Computed values

compound & system & functional & r(Ti–O_lig) [Å] & shortest bond distance between titanium and an aqua ligand [Å] & longest Ti–O(aqua) distance [Å] \\
\hline
aqueous [Ti(NO3)(H2O)5]²⁺ & pentagonal bipyramidal, doublet, ligand bound by 2 O; ligand, in any protonation state: nitrate & B3LYP-D4/C-PCM with no outer waters & 2.175 & 2.070 & 2.123 \\